First-principles data

Within r²SCAN + transition-state theory with a kT/h prefactor, regular In–O bond, near-interface, Al<sub>2</sub>O<sub>3</sub> on In<sub>0.5</sub>Ga<sub>0.5</sub>As(001) with cation termination (0.5 Å into the amorphous Al2O3 from interface 1, the upper cation-terminated (001) face of In0.5Ga0.5As against Al2O3, total charge 0, reaction: among the atoms of In-O + HF, a step that breaks In-O and F-H and forms O-H) (remark: one path at one site in one model; a more direct path may be much lower; not checked against measurements) is found to have a log10 of the backward rate constant in s⁻¹, including ZPE correction, at 125 °C of -0.4 and a log10 of the backward rate constant in s⁻¹, including ZPE correction, at 400 °C of 5.3.
Within r²SCAN+rVV10 + transition-state theory with a kT/h prefactor, a regular Si-O bond near the interface of nitrided SiO2 on Si(001) (0.9 Å into the amorphous SiO2 from interface 1, total charge 0, reaction: among the atoms of Si-O + H2O, a step that breaks O-H and forms Si-O and O-H) (remark: one path at one site in one model; a more direct path may be much lower; a higher saddle may be missing; not checked against measurements) is found to have a log10 of the backward rate constant in s⁻¹, including ZPE correction, at 125 °C of 6.6 and a log10 of the backward rate constant in s⁻¹, including ZPE correction, at 400 °C of 9.4.